Calculations on tetragonal (P42/nmc) Hf0.5Zr0.5O2 with Ge on 6.25% of the cation sites and Ce on 6.25% of the cation sites (stress-free, one quasi-random Hf14Zr14Ge2Ce2O64 cell) with r2SCAN+rVV10 yield an average Bader charge per Ge atom of 2.48 e, an average Bader charge per Hf atom of 2.74 e, an average Bader charge per Zr atom of 2.70 e, an average Bader charge per Ce atom of 2.43 e and an average Bader charge per O atom of -1.34 e.